Calculated properties

Q: What does r2SCAN+rVV10 give for the band of the O-H stretch of hydrogen-bonded OH bonded to Si (the higher in wavenumber of 2 such; one mode per cell) at the reacting site after the step O-H* + SiMe3(OMe) → O-SiMe2(OMe)* + CH4 on Q³ α-cristobalite SiO$_2$(101) surface (4.9 SiOH nm⁻²) (supercell cross-section 1.6 nm²) (remark: such values missed their lab check in r2SCAN+rVV10; the product may have lower forms; rough for a hydrogen-bonded group)?
A: The Morse estimate of the anharmonic vibrational wave number is 3330 1/cm.

Task: estimate the HSE06 ΔSCF on r2SCAN+rVV10 geometries result for a Si atom (bonded to 4 O, and to O of the surface) of intact adsorbed Si(OEt)4 on pristine (001) facet of m-HfO$_2$ (at a coverage of 0.95/nm²) (remark: its lab check passed, but had no case like this; the surface is metastable, as it has a lower form; partly dissociated, with a bond stretched by over 18%; at best metastable, as a reacted form is lower).
Answer: Si 2p3/2 binding energy (referenced to the vacuum level of the adsorbate-free surface, calibrated to one measured line) 108.16 eV

Q: What does r2SCAN ΔSCF on r2SCAN+rVV10 geometries give for a surface Pt atom (bonded to 9 Pt, and to O of the adsorbate; level with the adsorbate-free surface's top heavy atom; one of 2 alike) beside the adsorbed product of the step OMe* → O* + CH3* (earlier: OMe is adsorbed alone) on adsorbate-free Pt(111) (at a coverage of 0.94/nm²) (remark: the program warned about the relaxation's electronic state; the product may have lower forms)?
A: The Pt 4f7/2 core-level binding energy (CLBE, Fermi-level reference, aligned to one measured peak) is 71.32 eV, the Pt 4f7/2 binding energy shift relative to the substrate peak is 0.26 eV, the initial-state component of the Pt 4f7/2 binding energy shift with respect to the substrate line is 0.11 eV and the Pt 4f7/2 XPS shift due to final-state effects, measured from the substrate's own peak is 0.15 eV.

Q: What does r2SCAN with semicore states give for an O atom (bonded to 2 Ga and 2 Zn at 1.89 to 2.32 Å) in a-InGaZnO (In:Ga:Zn = 1:3:2) (quenched structure 6, no defects) (remark: such values missed their lab check; a learned potential made the glass)?
A: The C_Q (e²qQ/h) of ¹⁷O is 3.22 MHz.

Task: estimate the HSE06 on r2SCAN geometries result for an In atom (neighbours O at 2.16, 2.19, 2.24, 2.24 and 2.29 Å; H at 1.89 Å; nearest metal In at 3.29 Å; 1.89 Å from the defect) at an O vacancy holding one H (charge +1; as H on metal; the missing O was bonded to 4 In; nearest metals In at 2.0 Å, In at 2.2 Å, In at 2.3 Å, In at 2.6 Å and In at 3.6 Å) in a-In-Ga-O (cation ratio In:Ga = 2:1) (remark: such values missed their lab check, which had only other elements; a learned potential made the glass).
Answer: ¹¹⁵In quadrupolar coupling constant C_Q 84 MHz and electric field gradient asymmetry parameter 0.40

Q: What does RPBE//rev-vdW-DF2 give for CH$_2$CH$_2$OH(ads) on PF$_3$-precovered Rh(111) with a PF$_3$ areal density of 3.0 × 10^14 cm⁻² (cell cross-section 1.01 nm^2) (remark: the same calculation in rev-vdW-DF2 missed its lab check on clean surfaces)?
A: The formation energy w.r.t. CH$_4$(g) + H$_2$O(g) + H$_2$(g) is 2.72 eV and the shift in adsorption energy vs. the clean surface (positive if weaker) is 0.09 eV.

Q: What does GGA-PBEsol give for the band of the O-H stretch of hydrogen-bonded OH bonded to Hf and In (one mode per cell) at the reacting site before the step O-HfCl3* + H2O → O-HfCl2(OH)* + HCl (earlier: HfCl4 binds at O-H and loses Cl as HCl) on amorphous InGaZnO4 with 6.9 OH per nm² (1.2 nm² cell) (remark: not checked against measurements; one small patch, and a learned potential made the glass; other bonds also changed, which the equation doesn't show; rough, from few k-points)?
A: The in-plane infrared intensity I$_x$ + I$_y$ per cell is 1600 km/mol.

Q: What does transition-state theory with Eckart tunneling on ωB97M-V//ωB97X-D3(BJ) give for the metathesis reaction ScBr$_3$ + SiCl$_4$ → ScBr$_2$Cl + SiBrCl$_3$ in the gas phase (remark: not checked against measurements)?
A: The decadic logarithm of the fraction of reactive collisions in the infinite-pressure limit at 100 °C is -11.6, the decadic logarithm of the fraction of reactive collisions in the infinite-pressure limit at 200 °C is -10.3, the decadic logarithm of the fraction of reactive collisions in the infinite-pressure limit at 300 °C is -9.4 and the decadic logarithm of the fraction of reactive collisions in the infinite-pressure limit at 400 °C is -8.8.

Task: estimate the r²SCAN result for substitutional C on an O site with added H near the amorphous HfO$_2$/amorphous InGa$_3$Zn$_2$O$_8$ interface (depth in a-HfO$_2$ = 0.1 Å, relative to interface 1) (remark: one site in one model; the passivant doesn't stay bonded at the defect; this method missed its lab check).
Answer: bond length O-H (q = +7) 0.982 Å, harmonic O-H stretching-mode wavenumber (q = +7) 3361 1/cm, anharmonic O-H stretch vibration wavenumber, q = +7 3057 1/cm, harmonic ν̃(O–D) for defect charge +7 2447 1/cm and anharmonic O-D stretching frequency, charge state +7 2288 1/cm

Q: What does rev-vdW-DF2//r2SCAN+rVV10 give for acetic acid adsorbed on graphite(0001) (coverage 0.77 per nm², intact)?
A: The energy of adsorption, negative when adsorption is favorable is -0.32 eV.

Q: What does PBEsol ΔSCF on r2SCAN+rVV10 geometries give for a C atom (in CH3AlClO3; bonded to 2 H, O and Al) of the adsorbed product of the step O-AlMeCl* + O3 → O-AlCl(CH2-OOOH)* (earlier: AlMe2Cl monomer binds at O-H and loses Me as CH4) on hydroxylated α-Al$_2$O$_3$(0001) slab carrying 15.3 bridging OH groups per square nanometer of surface (at a coverage of 0.73/nm²) (remark: not checked against measurements; the product may have lower forms)?
A: The C 1s binding energy shift relative to C bonded to 3 H and Al in gas-phase AlMe2Cl is -1.00 eV.

Task: estimate the LAK on r2SCAN geometries result for an O atom (bonded to 2 In and 1 Zn; 3.46 Å from the defect) at interstitial H (charge +1; as a hydroxyl; nearest metals Zn at 2.4 Å, In at 2.5 Å, Zn at 2.5 Å, In at 2.9 Å and Zn at 3.1 Å) in a-In-Zn-O (cation ratio In:Zn = 2:1) (remark: such values missed their lab check; a learned potential made the glass).
Answer: C_Q (e²qQ/h) of ¹⁷O -3.97 MHz